DFT results

Within HSE06 on r2SCAN geometries, a Zn atom (bonded to 4 O; 2.53 Å from the defect) at interstitial H (charge -1; as a hydroxyl; nearest metals Zn at 2.4 Å, Zn at 2.5 Å, Zn at 2.6 Å, Zn at 2.6 Å and Zn at 2.8 Å) in amorphous gallium zinc oxide with an atomic Ga:Zn ratio of 1:5 (remark: such values missed their lab check; a learned potential made the glass; it may ionize in a larger cell; metals trap two of the electrons, and in HSE06 such forms are almost never as stable as charge +1; includes a lasting rearrangement of the glass) is found to have a zinc-67 quadrupolar coupling C_Q of 26.3 MHz.

A Zn atom (bonded to 4 O at 1.89 to 2.02 Å) in amorphous Ga-Zn oxide (Ga:Zn = 1:1) (defect-free, quenched sample 6) was studied in r2SCAN with semicore states (remark: such values missed their lab check; a learned potential made the glass), where its zinc-67 quadrupolar coupling C_Q equals 20.7 MHz.

Within r2SCAN with semicore states, a Zn atom (bonded to 5 O at 2.02 to 2.12 Å) in amorphous indium zinc oxide with an atomic In:Zn ratio of 2:1 (no defects, quench #7) (remark: such values missed their lab check; a learned potential made the glass) is found to have a zinc-67 quadrupolar coupling C_Q of 18.9 MHz.

A Zn atom (bonded to 4 O; to 3 O without the defect; 2.68 Å from the defect) at interstitial H (charge -1; as a hydroxyl; nearest metals Ga at 2.4 Å, Zn at 2.5 Å, Zn at 2.5 Å, Zn at 2.7 Å and Zn at 2.7 Å) in amorphous gallium zinc oxide with an atomic Ga:Zn ratio of 1:2 was studied in HSE06 on r2SCAN geometries (remark: such values missed their lab check; a learned potential made the glass; metals trap two of the electrons, and in HSE06 such forms are almost never as stable as charge +1; includes a lasting rearrangement of the glass), where its zinc-67 quadrupolar coupling C_Q equals 25.3 MHz.

A Zn atom (with a share of the trapped electrons; neighbours O at 2.00, 2.04 and 2.07 Å; nearest metal Zn at 2.82 Å; 1.68 Å from the defect) at an O vacancy (charge 0; the missing O was bonded to 4 Zn; nearest metals Zn at 1.7 Å, Zn at 1.8 Å, Zn at 1.9 Å, Zn at 2.1 Å and Zn at 3.2 Å) in amorphous indium zinc oxide with an atomic In:Zn ratio of 1:5 was studied in LAK on r2SCAN geometries (remark: such values missed their lab check; a learned potential made the glass; it may ionize in a larger cell; the sign means little, as η is near 1), where its zinc-67 quadrupolar coupling C_Q equals 18.8 MHz and its quadrupolar asymmetry equals 0.85.

A Zn atom (bonded to 4 O; 3.04 Å from the defect) at an O vacancy with one H 2.4 Å away (charge -1; as H on metal; the missing O was bonded to 3 Ga; the metals nearest to the vacant site are Ga at 1.4 Å, Zn at 2.0 Å, Ga at 2.3 Å, Zn at 3.0 Å and Ga at 3.2 Å) in a-In–Ga–Zn–O with cation ratio In:Ga:Zn = 1:2:1 was studied in DFT (r2SCAN) (remark: such values missed their lab check; a learned potential made the glass; metals trap two of the electrons, and in HSE06 such forms are almost never as stable as charge +1), where its zinc-67 quadrupolar coupling C_Q equals -19.8 MHz and its quadrupolar asymmetry equals 0.38.

A Zn atom (bonded to 5 O; 3.29 Å from the defect) at an O vacancy holding two H (charge +2; as one H on metal and a hydroxyl; the missing O was bonded to 3 In and 1 Zn; nearest metals Zn at 1.9 Å, In at 2.1 Å, In at 2.2 Å, Ga at 3.7 Å and In at 3.8 Å) in a-In–Ga–Zn–O with cation ratio In:Ga:Zn = 2:1:2 was studied in DFT (r2SCAN) (remark: such values missed their lab check; a learned potential made the glass), where its zinc-67 quadrupolar coupling C_Q equals 11.9 MHz and its quadrupolar asymmetry equals 0.52.

Within HSE06 on r2SCAN geometries, a Zn atom (bonded to 5 O; 2.18 Å from the defect) at an O vacancy holding two H (charge +2; as one H on metal and a hydroxyl; the missing O was bonded to 1 In, 1 Ga and 1 Zn; nearest metals Ga at 2.0 Å, In at 2.2 Å, Zn at 2.2 Å, Ga at 3.2 Å and Ga at 3.8 Å) in amorphous In-Ga-Zn oxide (In:Ga:Zn = 1:4:1) (remark: such values missed their lab check; a learned potential made the glass) is found to have a zinc-67 quadrupolar coupling C_Q of 20.3 MHz.

A Zn atom (with a share of the trapped electrons; neighbours O at 1.91, 2.01 and 2.17 Å; nearest metal Ga at 2.39 Å; 1.48 Å from the defect) at an O vacancy with one H 3.5 Å away (charge -1; as H on metal; the missing O was bonded to 1 Ga and 3 Zn; the metals nearest to the vacant site are Zn at 1.5 Å, Ga at 1.7 Å, Zn at 2.0 Å, In at 3.3 Å and Ga at 3.5 Å) in a-In–Ga–Zn–O with cation ratio In:Ga:Zn = 3:2:1 was studied in LAK on r2SCAN geometries (remark: such values missed their lab check; a learned potential made the glass; metals trap two of the electrons, and in HSE06 such forms are almost never as stable as charge +1; the sign means little, as η is near 1), where its zinc-67 quadrupolar coupling C_Q equals 28.1 MHz and its quadrupolar asymmetry equals 0.93.

A Zn atom (bonded to 3 O and 1 H; to 4 O without the defect; 1.65 Å from the defect) at an O vacancy holding one H (charge +1; as H on metal; the missing O was bonded to 3 Zn; nearest metals Zn at 1.7 Å, Zn at 1.8 Å, Zn at 2.7 Å, Zn at 2.9 Å and Zn at 3.2 Å) in amorphous indium zinc oxide with an atomic In:Zn ratio of 1:2 was studied in LAK on r2SCAN geometries (remark: such values missed their lab check; a learned potential made the glass), where its zinc-67 quadrupolar coupling C_Q equals 10.9 MHz.

Within DFT (r2SCAN), a Zn atom (bonded to 4 O; 2.94 Å from the defect) at an O vacancy (charge 0; the missing O was bonded to 1 In and 2 Ga; nearest metals Ga at 1.6 Å, In at 1.7 Å, Ga at 2.2 Å, Zn at 2.9 Å and In at 3.1 Å) in a-In–Ga–Zn–O with cation ratio In:Ga:Zn = 2:3:1 (remark: such values missed their lab check; a learned potential made the glass) is found to have a zinc-67 quadrupolar coupling C_Q of 20.6 MHz and a quadrupolar asymmetry of 0.37.

Within DFT (r2SCAN), a Zn atom (bonded to 5 O; 3.22 Å from the defect) at interstitial H (charge -1; as a hydroxyl; nearest metals Ga at 2.2 Å, Zn at 2.3 Å, In at 2.4 Å, In at 3.0 Å and In at 3.0 Å) in a-In–Ga–Zn–O with cation ratio In:Ga:Zn = 2:1:1 (remark: such values missed their lab check; a learned potential made the glass; it may ionize in a larger cell; metals trap two of the electrons, and in HSE06 such forms are almost never as stable as charge +1) is found to have a zinc-67 quadrupolar coupling C_Q of 26.7 MHz and a quadrupolar asymmetry of 0.72.

A Zn atom (bonded to 4 O; 2.81 Å from the defect) at an O vacancy holding two H (charge +2; as one H on metal and a hydroxyl; the missing O was bonded to 2 Ga and 2 Zn; nearest metals Ga at 1.7 Å, Ga at 2.3 Å, Zn at 2.4 Å, Zn at 2.5 Å and Ga at 3.5 Å) in amorphous Ga-Zn oxide (Ga:Zn = 2:1) was studied in DFT (r2SCAN) (remark: such values missed their lab check; a learned potential made the glass), where its zinc-67 quadrupolar coupling C_Q equals -21.8 MHz and its quadrupolar asymmetry equals 0.54.

A Zn atom (bonded to 4 O; 3.52 Å from the defect) (the higher in coupling of 2 such) at interstitial H (charge -1; as a hydroxyl; nearest metals Zn at 2.2 Å, Zn at 2.4 Å, Zn at 2.5 Å, Zn at 2.5 Å and Zn at 2.6 Å) in amorphous indium zinc oxide with an atomic In:Zn ratio of 1:3 was studied in HSE06 on r2SCAN geometries (remark: such values missed their lab check; a learned potential made the glass; it may ionize in a larger cell; metals trap two of the electrons, and in HSE06 such forms are almost never as stable as charge +1), where its zinc-67 quadrupolar coupling C_Q equals 15.6 MHz.

A Zn atom (bonded to 5 O; to 4 O without the defect; 2.51 Å from the defect) at interstitial H (charge -1; as a hydroxyl; nearest metals Zn at 2.5 Å, Zn at 2.5 Å, In at 2.6 Å, In at 2.9 Å and In at 3.1 Å) in amorphous indium zinc oxide with an atomic In:Zn ratio of 1:1 was studied in DFT (r2SCAN) (remark: such values missed their lab check; a learned potential made the glass; it may ionize in a larger cell; metals trap two of the electrons, and in HSE06 such forms are almost never as stable as charge +1; includes a lasting rearrangement of the glass), where its zinc-67 quadrupolar coupling C_Q equals -18.8 MHz and its quadrupolar asymmetry equals 0.65.

Within LAK on r2SCAN geometries, a Zn atom (bonded to 4 O; 2.52 Å from the defect) at interstitial H (charge -1; as a hydroxyl; nearest metals Zn at 2.4 Å, Zn at 2.4 Å, Zn at 2.5 Å, Zn at 2.8 Å and In at 2.9 Å) in amorphous In-Ga-Zn oxide (In:Ga:Zn = 1:1:2) (remark: such values missed their lab check; a learned potential made the glass; it may ionize in a larger cell; metals trap two of the electrons, and in HSE06 such forms are almost never as stable as charge +1; includes a lasting rearrangement of the glass; the sign means little, as η is near 1) is found to have a zinc-67 quadrupolar coupling C_Q of -18.1 MHz.

Within LAK on r2SCAN geometries, a Zn atom (neighbours O at 2.02, 2.06, 2.07 and 2.12 Å; H at 1.72 Å; nearest metal Zn at 2.82 Å; 1.72 Å from the defect) at an O vacancy with one H 4.4 Å away (charge +1; as H on metal; the missing O was bonded to 2 Ga and 1 Zn; the metals nearest to the vacant site are Ga at 1.8 Å, Ga at 2.0 Å, Zn at 2.7 Å, Zn at 2.9 Å and Zn at 3.2 Å) in a-InGaZnO4 (cooling rate 3 K/ps) (remark: such values missed their lab check; a learned potential made the glass) is found to have a zinc-67 quadrupolar coupling C_Q of 17.9 MHz and a quadrupolar asymmetry of 0.25.

Within DFT (r2SCAN), a Zn atom (bonded to 4 O; 2.43 Å from the defect) at interstitial H (charge -1; as a hydroxyl; nearest metals Ga at 2.3 Å, Zn at 2.4 Å, Zn at 2.7 Å, In at 2.8 Å and Ga at 2.8 Å) in a-In–Ga–Zn–O with cation ratio In:Ga:Zn = 1:3:2 (remark: such values missed their lab check; a learned potential made the glass; metals trap two of the electrons, and in HSE06 such forms are almost never as stable as charge +1; includes a lasting rearrangement of the glass) is found to have a zinc-67 quadrupolar coupling C_Q of 39.5 MHz and a quadrupolar asymmetry of 0.28.

A Zn atom (bonded to 4 O; 3.42 Å from the defect) at an O vacancy holding two H (charge +2; as one H on metal and a hydroxyl; the missing O was bonded to 4 In; nearest metals In at 2.2 Å, In at 2.2 Å, In at 2.5 Å, Zn at 3.0 Å and In at 3.1 Å) in a-In–Ga–Zn–O with cation ratio In:Ga:Zn = 2:1:3 was studied in LAK on r2SCAN geometries (remark: such values missed their lab check; a learned potential made the glass; includes a lasting rearrangement of the glass), where its zinc-67 quadrupolar coupling C_Q equals 35.1 MHz.

A Zn atom (bonded to 5 O; to 6 O without the defect; 2.62 Å from the defect) at an O vacancy with one H 4.2 Å away (charge -1; as H on metal; the missing O was bonded to 1 In and 3 Zn; the metals nearest to the vacant site are Ga at 1.5 Å, In at 1.8 Å, Zn at 2.5 Å, Zn at 2.6 Å and Zn at 3.3 Å) in a-In–Ga–Zn–O with cation ratio In:Ga:Zn = 1:1:4 was studied in DFT (r2SCAN) (remark: such values missed their lab check; a learned potential made the glass; metals trap two of the electrons, and in HSE06 such forms are almost never as stable as charge +1), where its zinc-67 quadrupolar coupling C_Q equals 19.4 MHz and its quadrupolar asymmetry equals 0.89.

A Zn atom (bonded to 4 O at 1.94 to 2.04 Å) in a-In–Ga–Zn–O with cation ratio In:Ga:Zn = 1:3:6 (no defects, quench #5) was studied in r2SCAN with semicore states (remark: such values missed their lab check; a learned potential made the glass; the sign means little, as η is near 1), where its zinc-67 quadrupolar coupling C_Q equals 19.1 MHz.